Calculated properties

At the r2SCAN+U+rVV10 level, InCrF6 (space group C2/m) shows an electron mass within layers of 1.4 m_e, an electron density of states mass of 3.1 m_e, an effective density of conduction states at 300 K of 1.4e+20 per cm³, a distance to the next conduction band of its spin of 0.36 eV, a distance to the conduction bottom of the other spin of 0.33 eV and a hole mass of 11 m_e.

At the r2SCAN+rVV10 level, PbTiO3 (space group P21/m) shows an electron mass within layers of 1.2 m_e, an electron density of states mass of 5.8 m_e, an effective density of conduction states at 300 K of 3.5e+20 per cm³, a distance to the next conduction band of 0.00 eV, a hole mass of 1.4 m_e and a hole mass within layers of 1.2 m_e.

At the r2SCAN+rVV10 level, In2ZrF6 (space group C2/m) shows an electron mass within layers of 1.6 m_e, an electron density of states mass of 3.9 m_e, an effective density of conduction states at 300 K of 1.9e+20 per cm³, a distance to the next conduction band of 0.52 eV, a hole mass of 1.1 m_e and a hole mass within layers of 1.3 m_e.

At the r2SCAN+rVV10 level, monoclinic RbLiSnO2 (rubidium lithium tin oxide) (space group C2/m) shows an electron mass within layers of 0.72 m_e, an electron density of states mass of 1.0 m_e, an effective density of conduction states at 300 K of 2.6e+19 per cm³, a distance to the next conduction band of 1.01 eV, a hole mass of 2.3 m_e and a hole mass within layers of 2.2 m_e.

According to r2SCAN+rVV10, monoclinic BiTiO3Cl (space group C2/m) has an electron mass within layers of 2.0 m_e, an electron density of states mass of 4.4 m_e, an effective density of conduction states at 300 K of 2.3e+20 per cm³, a distance to the next conduction band of 0.15 eV, a hole mass of 3.6 m_e and a hole mass within layers of 3.2 m_e.

According to r2SCAN+rVV10, triclinic DyPSeS3 (space group P-1) has an electron mass within layers of 0.73 m_e, an electron density of states mass of 1.7 m_e, an effective density of conduction states at 300 K of 5.6e+19 per cm³, a distance to the next conduction band of 0.41 eV, a hole mass of 1.4 m_e and a hole mass within layers of 1.4 m_e.

At the r2SCAN+rVV10 level, triclinic C4H12N2O8P2Zn2 (space group P-1) shows an electron mass within layers of 0.63 m_e, an electron density of states mass of 0.83 m_e, an effective density of conduction states at 300 K of 1.9e+19 per cm³, a distance to the next conduction band of 1.17 eV, a hole mass of 23 m_e and a hole mass within layers of 17 m_e.

At the r2SCAN+rVV10 level, monoclinic Hg2TcCl8 (mercury technetium chloride) (space group C2/m) shows an electron mass within layers of 12 m_e, an electron density of states mass of 13 m_e, an effective density of conduction states at 300 K of 1.2e+21 per cm³, a distance to the next conduction band of its spin of 0.00 eV, a hole mass of 9.4 m_e and a hole mass within layers of 10 m_e.

According to r2SCAN+rVV10, monoclinic InSnF3 (indium tin fluoride) (space group Cm) has an electron mass within layers of 0.65 m_e, an electron density of states mass of 1.7 m_e, an effective density of conduction states at 300 K of 5.7e+19 per cm³, a distance to the next conduction band of 0.99 eV, a hole mass of 0.73 m_e and a hole mass within layers of 0.92 m_e.

At the r2SCAN+rVV10 level, orthorhombic ordered ZrSe0.5S1.5 (space group Pmn2_1) shows an electron mass within layers of 0.61 m_e, an electron density of states mass of 2.7 m_e, an effective density of conduction states at 300 K of 1.1e+20 per cm³, a distance to the next conduction band of 0.00 eV, a hole mass of 0.71 m_e and a hole mass within layers of 0.89 m_e.

According to r2SCAN+U+rVV10, monoclinic AlCrCl6 (aluminum chromium chloride) (space group C2) has an electron mass within layers of 10 m_e, an electron density of states mass of 8.7 m_e, an effective density of conduction states at 300 K of 6.4e+20 per cm³, a distance to the next conduction band of its spin of 0.02 eV, a distance to the conduction bottom of the other spin of 1.09 eV and a hole mass of 4.0 m_e.

According to r2SCAN+rVV10, orthorhombic palladium phosphide sulfide (PdPS) (space group Pbcn) has an electron mass within layers of 0.58 m_e, an electron density of states mass of 2.5 m_e, an effective density of conduction states at 300 K of 1e+20 per cm³, a distance to the next conduction band of 0.00 eV, a hole mass of 2.0 m_e and a hole mass within layers of 4.5 m_e.

At the r2SCAN+rVV10 level, CmSbBr6 (space group C2) shows an electron mass within layers of 39 m_e, an electron density of states mass of 15 m_e, an effective density of conduction states at 300 K of 1.5e+21 per cm³, a distance to the next conduction band of its spin of 0.00 eV, a distance to the conduction bottom of the other spin of 0.35 eV and a hole mass of 2.0 m_e.

At the r2SCAN+rVV10 level, triclinic C16H20Mo6N6NiO22 (space group P-1) shows an electron mass within layers of 1.6 m_e, an electron density of states mass of 4.7 m_e, an effective density of conduction states at 300 K of 2.6e+20 per cm³, a distance to the next conduction band of its spin of 0.00 eV, a distance to the conduction bottom of the other spin of 0.01 eV and a hole mass of 9.8 m_e.

According to r2SCAN+rVV10, orthorhombic C7H14INaO6 (space group C222_1) has an electron mass within layers of 0.89 m_e, an electron density of states mass of 2.6 m_e, an effective density of conduction states at 300 K of 1e+20 per cm³, a distance to the next conduction band of 0.00 eV, a hole mass of 11 m_e and a hole mass within layers of 7.8 m_e.

At the r2SCAN+rVV10 level, monoclinic lithium ethanethiolate (C2H5LiS) (space group P2_1/c) shows an electron mass within layers of 1.0 m_e, an electron density of states mass of 0.96 m_e, an effective density of conduction states at 300 K of 2.4e+19 per cm³, a distance to the next conduction band of 0.52 eV, a hole mass of 4.1 m_e and a hole mass within layers of 6.4 m_e.

According to r2SCAN+rVV10, orthorhombic lead cyanamide (PbCN2) (space group Pnma) has an electron mass within layers of 0.55 m_e, an electron density of states mass of 0.89 m_e, an effective density of conduction states at 300 K of 2.1e+19 per cm³, a distance to the next conduction band of 0.00 eV, a hole mass of 0.89 m_e and a hole mass within layers of 0.68 m_e.

According to r2SCAN+U+rVV10, monoclinic Mn4SiO4(TeO3)Cl2 (space group P2_1/m) has an electron mass within layers of 4.1 m_e, an electron density of states mass of 5.3 m_e, an effective density of conduction states at 300 K of 3e+20 per cm³, a distance to the next conduction band of its spin of 0.02 eV, a hole mass of 47 m_e and a hole mass within layers of 35 m_e.

According to r2SCAN+rVV10, monoclinic YSbBr6 (space group C2) has an electron mass within layers of 2.4 m_e, an electron density of states mass of 3.5 m_e, an effective density of conduction states at 300 K of 1.6e+20 per cm³, a distance to the next conduction band of 0.03 eV, a hole mass of 2.0 m_e and a hole mass within layers of 2.1 m_e.

At the r2SCAN+U+rVV10 level, GaTiI4 (space group C2/m) shows an electron mass within layers of 2.8 m_e, an electron density of states mass of 6.5 m_e, an effective density of conduction states at 300 K of 4.2e+20 per cm³, a distance to the next conduction band of its spin of 0.11 eV, a hole mass of 0.37 m_e and a hole mass within layers of 0.28 m_e.

At the r2SCAN+rVV10 level, triclinic AgS2O6Cl2 (space group P-1) shows an electron mass within layers of 6.3 m_e, an electron density of states mass of 13 m_e, an effective density of conduction states at 300 K of 1.2e+21 per cm³, a distance to the next conduction band of its spin of 3.56 eV, a hole mass of 5.5 m_e and a hole mass within layers of 3.9 m_e.

At the r2SCAN+U+rVV10 level, monoclinic Mn5VCl12 (manganese vanadium chloride) (space group C2/m) shows an electron mass within layers of 1.2 m_e, an electron density of states mass of 4.1 m_e, an effective density of conduction states at 300 K of 2e+20 per cm³, a distance to the next conduction band of its spin of 0.05 eV, a distance to the conduction bottom of the other spin of 0.39 eV and a hole mass of 31 m_e.

At the r2SCAN+U+rVV10 level, TiCl3 (space group C2/c) shows an electron mass within layers of 17 m_e, an electron density of states mass of 10 m_e, an effective density of conduction states at 300 K of 8e+20 per cm³, a distance to the next conduction band of its spin of 0.00 eV, a hole mass of 11 m_e and a hole mass within layers of 10 m_e.

According to r2SCAN+rVV10, orthorhombic Ge2O3(SO4) (space group Pmn2_1) has an electron mass within layers of 0.47 m_e, an electron density of states mass of 0.57 m_e, an effective density of conduction states at 300 K of 1.1e+19 per cm³, a distance to the next conduction band of 1.74 eV, a hole mass of 21 m_e and a hole mass within layers of 25 m_e.

According to r2SCAN+rVV10, monoclinic Mn2PtS6 (manganese platinum sulfide) (space group C2/m) has an electron mass within layers of 1.0 m_e, an electron density of states mass of 4.1 m_e, an effective density of conduction states at 300 K of 2.1e+20 per cm³, a distance to the next conduction band of its spin of 0.06 eV, a hole mass of 1.7 m_e and a hole mass within layers of 1.9 m_e.

At the r2SCAN+rVV10 level, monoclinic BaS2F10 (space group C2/c) shows an electron mass within layers of 6.4 m_e, an electron density of states mass of 9.8 m_e, an effective density of conduction states at 300 K of 7.6e+20 per cm³, a distance to the next conduction band of 0.00 eV, a hole mass of 11 m_e and a hole mass within layers of 13 m_e.

At the r2SCAN+rVV10 level, LiHI (space group Immm) shows an electron mass within layers of 0.47 m_e, an electron density of states mass of 1.0 m_e, an effective density of conduction states at 300 K of 2.6e+19 per cm³, a distance to the next conduction band of 0.55 eV, a hole mass of 1.5 m_e and a hole mass within layers of 2.9 m_e.

According to r2SCAN+rVV10, monoclinic K(NH3)2Cl (space group C2/c) has an electron mass within layers of 0.47 m_e, an electron density of states mass of 0.47 m_e, an effective density of conduction states at 300 K of 8.2e+18 per cm³, a distance to the next conduction band of 2.54 eV, a hole mass of 6.6 m_e and a hole mass within layers of 6.8 m_e.

At the r2SCAN+U+rVV10 level, monoclinic MnCrI4 (manganese chromium iodide) (space group C2/m) shows an electron mass within layers of 0.82 m_e, an electron density of states mass of 0.56 m_e, an effective density of conduction states at 300 K of 1.1e+19 per cm³, a distance to the next conduction band of its spin of 1.59 eV, a distance to the conduction bottom of the other spin of 1.63 eV and a hole mass of 0.94 m_e.

At the r2SCAN+rVV10 level, Na5P3O10·6H2O (space group P-1) shows an electron mass within layers of 0.54 m_e, an electron density of states mass of 0.54 m_e, an effective density of conduction states at 300 K of 9.9e+18 per cm³, a distance to the next conduction band of 1.41 eV, a hole density of states mass of 25 m_e and an effective density of valence states at 300 K of 3e+21 per cm³.

At the r2SCAN+rVV10 level, orthorhombic NdUBr6 (neodymium uranium bromide) (space group Amm2) shows an electron mass within layers of 0.67 m_e, an electron density of states mass of 0.53 m_e, an effective density of conduction states at 300 K of 9.6e+18 per cm³, a distance to the next conduction band of its spin of 0.29 eV, a distance to the conduction bottom of the other spin of 0.15 eV and a hole mass of 2.1 m_e.

According to r2SCAN+rVV10, monoclinic C14H14AgN5O3 (space group P2/c) has an electron mass within layers of 3.6 m_e, an electron density of states mass of 6.6 m_e, an effective density of conduction states at 300 K of 4.2e+20 per cm³, a distance to the next conduction band of 0.00 eV, a hole mass of 7.7 m_e and a hole mass within layers of 5.4 m_e.